Relaxed structures from a DFT study of Ru(CO)5 adsorbed on Ru(0001) precovered with 7.5 CO per nm²

They can include metastable forms and reference structures, such as a clean host or a free molecule. Learned potentials proposed many of the starting structures, and made any amorphous part.

A slab (C17O17Ru101), relaxed in rev-vdW-DF2 with the first 50 atoms held:
135
Lattice="13.5531 0 0 -6.7765 11.7373 0 0 0 25" pbc="T T F"
Ru 0 1.565 6
Ru 2.711 1.565 6
Ru 5.421 1.565 6
Ru 8.132 1.565 6
Ru 10.842 1.565 6
Ru -1.355 3.912 6
Ru 1.355 3.912 6
Ru 4.066 3.912 6
Ru 6.777 3.912 6
Ru 9.487 3.912 6
Ru -2.711 6.26 6
Ru 0 6.26 6
Ru 2.711 6.26 6
Ru 5.421 6.26 6
Ru 8.132 6.26 6
Ru -4.066 8.607 6
Ru -1.355 8.607 6
Ru 1.355 8.607 6
Ru 4.066 8.607 6
Ru 6.776 8.607 6
Ru -5.421 10.955 6
Ru -2.711 10.955 6
Ru 0 10.955 6
Ru 2.711 10.955 6
Ru 5.421 10.955 6
Ru 1.355 0.782 8.138
Ru 4.066 0.782 8.138
Ru 6.777 0.782 8.138
Ru 9.487 0.782 8.138
Ru 12.198 0.782 8.138
Ru 0 3.13 8.138
Ru 2.711 3.13 8.138
Ru 5.421 3.13 8.138
Ru 8.132 3.13 8.138
Ru 10.843 3.13 8.138
Ru -1.355 5.477 8.138
Ru 1.355 5.477 8.138
Ru 4.066 5.477 8.138
Ru 6.777 5.477 8.138
Ru 9.487 5.477 8.138
Ru -2.711 7.825 8.138
Ru 0 7.825 8.138
Ru 2.711 7.825 8.138
Ru 5.421 7.825 8.138
Ru 8.132 7.825 8.138
Ru -4.066 10.172 8.138
Ru -1.355 10.172 8.138
Ru 1.355 10.172 8.138
Ru 4.066 10.172 8.138
Ru 6.777 10.172 8.138
Ru 2.712 1.574 10.246
Ru 4.061 3.895 10.242
Ru 9.489 3.904 10.243
Ru -2.709 6.28 10.242
Ru 0.009 6.255 10.246
Ru 2.703 6.261 10.241
Ru 5.43 6.256 10.247
Ru 4.062 8.588 10.217
Ru -2.712 10.952 10.243
Ru 2.703 10.953 10.224
Ru 5.425 10.957 10.239
Ru -0.002 1.561 10.262
Ru 5.429 1.564 10.261
Ru 8.123 1.574 10.284
Ru 10.832 1.575 10.278
Ru -1.366 3.902 10.254
Ru 1.365 3.914 10.256
Ru 6.786 3.913 10.297
Ru 8.121 6.266 10.262
Ru -4.056 8.595 10.257
Ru -1.366 8.613 10.267
Ru 1.353 8.618 10.275
Ru 6.78 8.603 10.291
Ru -5.417 10.949 10.259
Ru 0.001 10.945 10.265
Ru 6.795 0.745 12.32
Ru 4.044 10.171 12.315
Ru 1.387 0.772 12.378
Ru 4.12 0.789 12.424
Ru 9.444 0.802 12.44
Ru 12.184 0.836 12.431
Ru -0.023 3.12 12.444
Ru 2.741 3.123 12.364
Ru 5.396 3.118 12.377
Ru 8.152 3.128 12.388
Ru 10.841 3.14 12.36
Ru 4.064 5.446 12.377
Ru -1.369 5.486 12.374
Ru 1.366 5.478 12.39
Ru 6.777 5.473 12.399
Ru 9.491 5.494 12.416
Ru -2.715 7.805 12.371
Ru 0.028 7.815 12.449
Ru 2.681 7.795 12.416
Ru 8.111 7.8 12.384
Ru -4.074 10.131 12.402
Ru -1.342 10.188 12.378
Ru 1.386 10.243 12.378
Ru 6.795 10.205 12.354
Ru 5.42 7.802 12.464
C 1.287 3.913 13.832
C 6.727 3.881 13.798
C -1.269 8.632 13.819
C 4.004 8.58 13.775
C -1.227 2.35 13.935
C 5.251 11.129 13.886
C 1.36 7.382 13.983
C 6.704 7.498 13.983
C 1.482 0.84 14.289
C 4.578 0.855 14.267
C -1.262 5.521 14.286
C 4.071 5.482 14.294
C 9.365 5.551 14.316
C -4.253 9.771 14.271
O 6.231 10.571 14.432
C 9.333 1.173 14.466
Ru 3.17 10.966 14.652
O 6.712 3.843 14.987
O 1.496 3.909 15.002
O -1.494 8.648 14.987
O 3.9 8.871 14.971
O 12.149 2.414 15.104
O 6.847 7.446 15.149
O 9.058 2.072 15.179
O 1.375 7.277 15.156
O 1.521 0.895 15.437
O 4.831 0.884 15.396
O -1.179 5.536 15.432
O 4.083 5.526 15.441
O -4.36 9.592 15.404
C 1.414 10.608 15.371
O 9.283 5.59 15.463
O 0.452 10.462 15.982
C 3.931 11.497 16.362
O 11.162 0.1 17.352

A slab (C17O17Ru101), relaxed in rev-vdW-DF2 with the first 50 atoms held:
135
Lattice="13.5531 0 0 -6.7765 11.7373 0 0 0 25" pbc="T T F"
Ru 0 1.565 6
Ru 2.711 1.565 6
Ru 5.421 1.565 6
Ru 8.132 1.565 6
Ru 10.842 1.565 6
Ru -1.355 3.912 6
Ru 1.355 3.912 6
Ru 4.066 3.912 6
Ru 6.777 3.912 6
Ru 9.487 3.912 6
Ru -2.711 6.26 6
Ru 0 6.26 6
Ru 2.711 6.26 6
Ru 5.421 6.26 6
Ru 8.132 6.26 6
Ru -4.066 8.607 6
Ru -1.355 8.607 6
Ru 1.355 8.607 6
Ru 4.066 8.607 6
Ru 6.776 8.607 6
Ru -5.421 10.955 6
Ru -2.711 10.955 6
Ru 0 10.955 6
Ru 2.711 10.955 6
Ru 5.421 10.955 6
Ru 1.355 0.782 8.138
Ru 4.066 0.782 8.138
Ru 6.777 0.782 8.138
Ru 9.487 0.782 8.138
Ru 12.198 0.782 8.138
Ru 0 3.13 8.138
Ru 2.711 3.13 8.138
Ru 5.421 3.13 8.138
Ru 8.132 3.13 8.138
Ru 10.843 3.13 8.138
Ru -1.355 5.477 8.138
Ru 1.355 5.477 8.138
Ru 4.066 5.477 8.138
Ru 6.777 5.477 8.138
Ru 9.487 5.477 8.138
Ru -2.711 7.825 8.138
Ru 0 7.825 8.138
Ru 2.711 7.825 8.138
Ru 5.421 7.825 8.138
Ru 8.132 7.825 8.138
Ru -4.066 10.172 8.138
Ru -1.355 10.172 8.138
Ru 1.355 10.172 8.138
Ru 4.066 10.172 8.138
Ru 6.777 10.172 8.138
Ru 4.056 3.891 10.25
Ru 9.492 3.898 10.248
Ru -2.715 6.279 10.243
Ru 0.011 6.253 10.246
Ru 2.71 6.258 10.244
Ru 5.434 6.252 10.247
Ru 4.061 8.586 10.215
Ru 2.701 10.949 10.222
Ru -2.712 10.954 10.245
Ru 5.425 10.957 10.241
Ru -0.003 1.56 10.261
Ru 2.718 1.583 10.254
Ru 5.424 1.559 10.253
Ru 8.12 1.573 10.279
Ru 10.838 1.574 10.277
Ru -1.369 3.902 10.254
Ru 1.372 3.91 10.267
Ru 6.792 3.919 10.267
Ru 8.12 6.271 10.275
Ru -4.055 8.592 10.257
Ru -1.367 8.611 10.263
Ru 1.353 8.617 10.278
Ru 6.78 8.607 10.294
Ru -5.42 10.947 10.258
Ru 0.003 10.951 10.27
Ru 6.798 0.756 12.321
Ru 8.146 3.132 12.322
Ru 6.779 5.474 12.335
Ru 4.041 10.172 12.316
Ru 1.385 0.772 12.38
Ru 4.107 0.756 12.415
Ru 9.446 0.797 12.425
Ru 12.183 0.835 12.43
Ru -0.018 3.119 12.448
Ru 2.736 3.119 12.38
Ru 5.462 3.12 12.436
Ru 10.85 3.137 12.363
Ru 4.076 5.444 12.385
Ru -1.376 5.488 12.368
Ru 1.362 5.48 12.392
Ru 9.467 5.47 12.432
Ru -2.719 7.8 12.37
Ru 0.027 7.809 12.45
Ru 2.682 7.795 12.418
Ru 8.121 7.799 12.388
Ru -4.079 10.125 12.405
Ru -1.341 10.171 12.376
Ru 1.383 10.239 12.375
Ru 6.789 10.206 12.357
Ru 5.417 7.802 12.46
C 1.279 3.928 13.837
C -1.261 8.646 13.823
C 4.003 8.595 13.774
C -1.269 2.374 13.929
C 5.242 11.138 13.889
C 1.354 7.365 13.982
C 6.704 7.472 13.966
C 4.455 0.462 14.261
C 1.441 0.854 14.291
C 5.803 3.146 14.304
C 9.214 5.351 14.311
C -1.345 5.533 14.283
C 4.058 5.553 14.296
C -4.31 9.72 14.258
C 9.234 1.166 14.427
O 6.219 10.576 14.435
Ru 3.161 10.992 14.652
O 1.492 3.923 15.006
O -1.504 8.638 14.987
O 3.901 8.891 14.97
O 8.854 2.058 15.108
O 12.105 2.431 15.098
O 6.844 7.369 15.13
O 1.369 7.261 15.156
O 4.641 0.302 15.391
O 1.462 0.911 15.44
O 6.006 3.164 15.441
O -1.305 5.551 15.432
O 4.052 5.638 15.443
O -4.436 9.53 15.388
C 1.425 10.578 15.389
O 9.063 5.287 15.453
O 0.483 10.382 16.017
C 3.907 11.564 16.351
O 11.124 0.196 17.338

A slab (C17O17Ru101), relaxed in rev-vdW-DF2 with the first 50 atoms held:
135
Lattice="13.5531 0 0 -6.7765 11.7373 0 0 0 25" pbc="T T F"
Ru 0 1.565 6
Ru 2.711 1.565 6
Ru 5.421 1.565 6
Ru 8.132 1.565 6
Ru 10.842 1.565 6
Ru -1.355 3.912 6
Ru 1.355 3.912 6
Ru 4.066 3.912 6
Ru 6.777 3.912 6
Ru 9.487 3.912 6
Ru -2.711 6.26 6
Ru 0 6.26 6
Ru 2.711 6.26 6
Ru 5.421 6.26 6
Ru 8.132 6.26 6
Ru -4.066 8.607 6
Ru -1.355 8.607 6
Ru 1.355 8.607 6
Ru 4.066 8.607 6
Ru 6.776 8.607 6
Ru -5.421 10.955 6
Ru -2.711 10.955 6
Ru 0 10.955 6
Ru 2.711 10.955 6
Ru 5.421 10.955 6
Ru 1.355 0.782 8.138
Ru 4.066 0.782 8.138
Ru 6.777 0.782 8.138
Ru 9.487 0.782 8.138
Ru 12.198 0.782 8.138
Ru 0 3.13 8.138
Ru 2.711 3.13 8.138
Ru 5.421 3.13 8.138
Ru 8.132 3.13 8.138
Ru 10.843 3.13 8.138
Ru -1.355 5.477 8.138
Ru 1.355 5.477 8.138
Ru 4.066 5.477 8.138
Ru 6.777 5.477 8.138
Ru 9.487 5.477 8.138
Ru -2.711 7.825 8.138
Ru 0 7.825 8.138
Ru 2.711 7.825 8.138
Ru 5.421 7.825 8.138
Ru 8.132 7.825 8.138
Ru -4.066 10.172 8.138
Ru -1.355 10.172 8.138
Ru 1.355 10.172 8.138
Ru 4.066 10.172 8.138
Ru 6.777 10.172 8.138
Ru 2.707 1.561 10.226
Ru 1.348 3.91 10.242
Ru 4.077 3.904 10.238
Ru 9.488 3.905 10.247
Ru -2.697 6.27 10.243
Ru 0.001 6.252 10.241
Ru 2.71 6.271 10.23
Ru 5.429 6.255 10.248
Ru -4.054 8.592 10.242
Ru 4.053 8.579 10.249
Ru 2.693 10.949 10.222
Ru -0.009 1.574 10.272
Ru 5.427 1.563 10.283
Ru 8.128 1.573 10.256
Ru 10.841 1.571 10.258
Ru -1.358 3.914 10.289
Ru 6.783 3.905 10.309
Ru 8.122 6.269 10.252
Ru -1.366 8.604 10.264
Ru 1.371 8.612 10.262
Ru 6.784 8.596 10.285
Ru 0.011 10.946 10.267
Ru -5.417 10.959 10.257
Ru -2.703 10.96 10.264
Ru 5.418 10.967 10.252
Ru -1.318 10.168 12.312
Ru 4.055 10.166 12.334
Ru 6.79 10.174 12.325
Ru 6.802 0.734 12.383
Ru 1.409 0.768 12.418
Ru 4.071 0.769 12.417
Ru 9.46 0.819 12.418
Ru 2.738 3.125 12.379
Ru 5.41 3.131 12.413
Ru 8.152 3.13 12.382
Ru 10.827 3.134 12.374
Ru -1.362 5.502 12.37
Ru 1.357 5.495 12.394
Ru 4.071 5.471 12.384
Ru 6.791 5.487 12.398
Ru 9.494 5.477 12.389
Ru -2.71 7.811 12.36
Ru 2.686 7.803 12.377
Ru 8.115 7.808 12.444
Ru -0.03 7.851 12.426
Ru -4.059 10.188 12.438
Ru 1.374 10.216 12.369
Ru 12.194 0.788 12.466
Ru 0.011 3.131 12.455
Ru 5.43 7.802 12.467
C 3.992 8.598 13.748
C 6.77 3.917 13.81
C -1.369 3.97 13.807
C 5.324 11.029 13.848
C 5.436 0.973 13.922
C 0.139 1.568 13.888
C -4.005 8.706 13.867
C 6.782 7.503 14.018
C -4.244 11.515 13.987
C 2.859 2.963 14.278
C 9.475 5.512 14.304
C 1.257 5.573 14.296
C 4.228 5.618 14.285
C -0.449 8.002 14.273
C 9.478 1.268 14.415
O 6.26 10.463 14.444
Ru 3.194 11.032 14.66
O 3.787 8.836 14.944
O 6.789 3.891 14.997
O -1.493 4.016 14.988
O -3.878 8.564 15.036
O 5.506 1.06 15.096
O 0.089 1.569 15.071
O 9.293 2.208 15.112
O 6.794 7.427 15.189
O -4.203 11.596 15.158
O 2.922 2.87 15.423
O 1.198 5.601 15.446
O 4.318 5.703 15.428
O -0.697 8.062 15.4
O 9.448 5.541 15.451
C 1.489 10.752 15.478
O 0.532 10.602 16.094
C 4.013 11.539 16.342
O 11.278 0.155 17.312

A slab (C17O17Ru101), relaxed in rev-vdW-DF2 with the first 50 atoms held:
135
Lattice="13.5531 0 0 -6.7765 11.7373 0 0 0 25" pbc="T T F"
Ru 0 1.565 6
Ru 2.711 1.565 6
Ru 5.421 1.565 6
Ru 8.132 1.565 6
Ru 10.842 1.565 6
Ru -1.355 3.912 6
Ru 1.355 3.912 6
Ru 4.066 3.912 6
Ru 6.777 3.912 6
Ru 9.487 3.912 6
Ru -2.711 6.26 6
Ru 0 6.26 6
Ru 2.711 6.26 6
Ru 5.421 6.26 6
Ru 8.132 6.26 6
Ru -4.066 8.607 6
Ru -1.355 8.607 6
Ru 1.355 8.607 6
Ru 4.066 8.607 6
Ru 6.776 8.607 6
Ru -5.421 10.955 6
Ru -2.711 10.955 6
Ru 0 10.955 6
Ru 2.711 10.955 6
Ru 5.421 10.955 6
Ru 1.355 0.782 8.138
Ru 4.066 0.782 8.138
Ru 6.777 0.782 8.138
Ru 9.487 0.782 8.138
Ru 12.198 0.782 8.138
Ru 0 3.13 8.138
Ru 2.711 3.13 8.138
Ru 5.421 3.13 8.138
Ru 8.132 3.13 8.138
Ru 10.843 3.13 8.138
Ru -1.355 5.477 8.138
Ru 1.355 5.477 8.138
Ru 4.066 5.477 8.138
Ru 6.777 5.477 8.138
Ru 9.487 5.477 8.138
Ru -2.711 7.825 8.138
Ru 0 7.825 8.138
Ru 2.711 7.825 8.138
Ru 5.421 7.825 8.138
Ru 8.132 7.825 8.138
Ru -4.066 10.172 8.138
Ru -1.355 10.172 8.138
Ru 1.355 10.172 8.138
Ru 4.066 10.172 8.138
Ru 6.777 10.172 8.138
Ru 5.417 1.543 10.246
Ru 8.117 1.576 10.244
Ru 1.346 3.897 10.246
Ru 4.078 3.925 10.239
Ru -2.711 6.264 10.232
Ru 0 6.267 10.246
Ru 2.716 6.251 10.226
Ru -4.047 8.617 10.23
Ru 2.715 10.958 10.25
Ru 5.418 10.968 10.244
Ru -0.023 1.577 10.286
Ru 2.722 1.565 10.253
Ru 10.844 1.554 10.271
Ru -1.345 3.905 10.271
Ru 6.777 3.916 10.26
Ru 9.49 3.928 10.286
Ru 5.409 6.257 10.273
Ru 8.152 6.254 10.261
Ru -1.35 8.599 10.254
Ru 1.354 8.615 10.254
Ru 4.062 8.599 10.283
Ru 6.77 8.588 10.261
Ru -5.414 10.952 10.28
Ru -2.721 10.954 10.276
Ru 0.016 10.956 10.263
Ru 4.074 0.787 12.335
Ru 6.813 0.784 12.314
Ru 8.134 3.132 12.332
Ru 10.842 3.153 12.342
Ru 6.799 10.127 12.32
Ru 1.393 10.23 12.339
Ru 1.394 0.784 12.446
Ru 9.447 0.82 12.374
Ru 0.014 3.15 12.374
Ru 2.745 3.139 12.397
Ru 5.446 3.074 12.415
Ru -1.347 5.457 12.4
Ru 1.395 5.487 12.387
Ru 4.073 5.465 12.374
Ru 9.489 5.476 12.37
Ru -2.713 7.839 12.401
Ru 2.728 7.837 12.372
Ru 5.445 7.8 12.381
Ru 0.029 7.855 12.405
Ru 8.137 7.854 12.405
Ru 4.057 10.144 12.442
Ru -4.049 10.181 12.374
Ru -1.333 10.217 12.416
Ru 6.814 5.464 12.451
Ru 12.185 0.78 12.579
C 5.427 6.101 13.844
C 0.075 1.62 13.865
C 8.16 4.839 13.895
C 3.467 8.83 13.938
C 5.446 10.87 13.881
C -4.492 11.543 13.958
C 10.408 1.634 14.076
C 0.305 8.251 14.246
C -1.38 10.757 14.237
C 5.808 2.762 14.258
C 2.857 2.972 14.294
C -1.313 5.213 14.289
C 1.745 5.678 14.251
C -2.679 7.92 14.298
C 7.978 7.942 14.305
O 6.393 10.276 14.444
O 10.55 2.794 14.485
Ru 3.645 11.575 14.771
O 0.069 1.84 15.037
O 5.293 6.213 15.019
O 8.298 4.7 15.061
O 3.517 8.919 15.13
O -4.365 11.412 15.12
O 6.018 2.594 15.382
O 2.913 2.858 15.439
O -1.284 5.076 15.433
O 1.933 5.777 15.386
O -2.649 7.972 15.45
O 7.872 7.966 15.45
O 0.466 8.472 15.37
O -1.428 11.04 15.358
C 2.01 11.693 15.793
C 11.404 0.15 16.392
O 7.879 0.076 16.483
O 11.989 0.392 17.346

A slab (C17O17Ru101), relaxed in rev-vdW-DF2 with the first 50 atoms held:
135
Lattice="13.5531 0 0 -6.7765 11.7373 0 0 0 25" pbc="T T F"
Ru 0 1.565 6
Ru 2.711 1.565 6
Ru 5.421 1.565 6
Ru 8.132 1.565 6
Ru 10.842 1.565 6
Ru -1.355 3.912 6
Ru 1.355 3.912 6
Ru 4.066 3.912 6
Ru 6.777 3.912 6
Ru 9.487 3.912 6
Ru -2.711 6.26 6
Ru 0 6.26 6
Ru 2.711 6.26 6
Ru 5.421 6.26 6
Ru 8.132 6.26 6
Ru -4.066 8.607 6
Ru -1.355 8.607 6
Ru 1.355 8.607 6
Ru 4.066 8.607 6
Ru 6.776 8.607 6
Ru -5.421 10.955 6
Ru -2.711 10.955 6
Ru 0 10.955 6
Ru 2.711 10.955 6
Ru 5.421 10.955 6
Ru 1.355 0.782 8.138
Ru 4.066 0.782 8.138
Ru 6.777 0.782 8.138
Ru 9.487 0.782 8.138
Ru 12.198 0.782 8.138
Ru 0 3.13 8.138
Ru 2.711 3.13 8.138
Ru 5.421 3.13 8.138
Ru 8.132 3.13 8.138
Ru 10.843 3.13 8.138
Ru -1.355 5.477 8.138
Ru 1.355 5.477 8.138
Ru 4.066 5.477 8.138
Ru 6.777 5.477 8.138
Ru 9.487 5.477 8.138
Ru -2.711 7.825 8.138
Ru 0 7.825 8.138
Ru 2.711 7.825 8.138
Ru 5.421 7.825 8.138
Ru 8.132 7.825 8.138
Ru -4.066 10.172 8.138
Ru -1.355 10.172 8.138
Ru 1.355 10.172 8.138
Ru 4.066 10.172 8.138
Ru 6.777 10.172 8.138
Ru 8.136 1.58 10.239
Ru 4.058 3.926 10.234
Ru 6.778 3.91 10.244
Ru 0.007 6.252 10.237
Ru 2.711 6.259 10.248
Ru 8.127 6.259 10.234
Ru -4.061 8.603 10.247
Ru 1.356 8.61 10.241
Ru 0.005 1.558 10.25
Ru 2.704 1.563 10.257
Ru 5.417 1.571 10.264
Ru 10.862 1.561 10.262
Ru -1.349 3.92 10.266
Ru 1.359 3.921 10.253
Ru 9.472 3.905 10.282
Ru -2.705 6.248 10.288
Ru 5.42 6.263 10.255
Ru -1.356 8.608 10.254
Ru 4.076 8.616 10.275
Ru 6.774 8.601 10.251
Ru -2.704 10.945 10.293
Ru 0.012 10.946 10.261
Ru 5.413 10.947 10.27
Ru -5.416 10.953 10.257
Ru 2.708 10.953 10.284
Ru 1.362 0.788 12.316
Ru 12.219 0.788 12.303
Ru 10.863 3.138 12.331
Ru 4.038 0.784 12.365
Ru 6.794 0.807 12.428
Ru 9.561 0.758 12.399
Ru 0 3.093 12.433
Ru 2.732 3.078 12.421
Ru 5.439 3.098 12.379
Ru -1.335 5.486 12.369
Ru 1.346 5.47 12.398
Ru 4.098 5.46 12.382
Ru 6.831 5.471 12.412
Ru 9.491 5.509 12.36
Ru -2.696 7.817 12.37
Ru -0.02 7.836 12.401
Ru 2.713 7.846 12.403
Ru 5.449 7.834 12.403
Ru 8.179 7.863 12.4
Ru 1.353 10.144 12.363
Ru -4.036 10.176 12.378
Ru 4.068 10.178 12.352
Ru 6.802 10.209 12.402
Ru 8.181 3.093 12.459
Ru -1.358 10.172 12.492
C -2.719 6.089 13.811
C 0.016 10.98 13.781
C 6.18 2.188 13.947
C -2.806 10.882 13.867
C 9.351 2.728 14.151
C 7.335 5.291 14.236
C 8.572 8.22 14.235
C 6.948 10.921 14.166
C 3.003 11.682 14.225
C 2.828 2.632 14.269
C -0.29 2.741 14.278
C 1.168 5.333 14.288
C 4.3 5.266 14.269
C -0.34 8.005 14.277
C 2.639 8.011 14.298
C 5.597 8.078 14.289
O 10.411 3.248 14.497
O 3.725 10.797 14.637
Ru 8.294 1.189 14.74
O -2.698 6.142 14.997
O 0.254 11.02 14.989
O -2.861 11.064 15.04
O 6.328 2.158 15.16
O 7.034 11.257 15.273
O 2.869 2.38 15.396
O -0.444 2.532 15.403
O 4.392 5.177 15.416
O 7.571 5.215 15.368
O 1.092 5.278 15.438
O -0.501 8.091 15.415
O 2.599 8.104 15.447
O 5.665 8.2 15.434
O -4.782 8.397 15.359
C 9.031 1.27 16.512
O 9.533 1.331 17.54
